When Cu₅Ti in #216 is calculated with r²SCAN+D3(BJ), the electronic density of states near the Fermi level (within about 0.2 eV) is 0.665 states/eV per atom.
When PdZrSc₂ in #123 is calculated with MS0, the electronic density of states near the Fermi level (within about 0.2 eV) is 1.038 states/eV per atom and the average Fermi velocity is 3.119 10⁵ m/s.
When SrGe₂P₂ in #166 (+1.5% uniaxial deformation along [0001], cell otherwise fixed) is calculated with r²SCAN+rVV10, the electronic density of states near the Fermi level (within about 0.2 eV) is 0.046 states/eV per atom, the strain energy is 1.114 meV atom⁻¹ and the σ_uniaxial (tensile > 0) is 1.228 GPa.
When SbBi₃ in #229 is calculated with PBEsol, the electronic density of states near the Fermi level (within about 0.2 eV) is 0.547 states/eV per atom.
When Ta3Ag in Cmmm (at 8 GPa) is calculated with r2SCAN, the electronic density of states near the Fermi level (within about 0.2 eV) is 0.754 states/eV per atom, the average Fermi velocity is 4.225 10⁵ m/s, the shear modulus (VRH average) is 66.28 GPa, the Young's modulus (Voigt–Reuss–Hill average) is 179.9 GPa, the Hill-averaged Poisson ratio is 0.357 and the polycrystalline longitudinal sound velocity is 4.338 km/s.
We ran WC on CaAuZn2Ge in I4mm and found that its electronic density of states near the Fermi level (within about 0.2 eV) is 0.344 states/eV per atom.
We ran HSE06 on LaSi₂ in #141 (lattice parameters set to YSi₂ values) and found that its electronic density of states near the Fermi level (within about 0.2 eV) is 0.357 states/eV per atom.
When Co₄Cu₂AgIr in #156 is calculated with r2SCAN, the electronic density of states near the Fermi level (within about 0.2 eV) is 0.558 states/eV per atom, the spin polarization P close to the Fermi level is -53.00 % and the largest single-site spin moment (m_max) is 2.033 μB.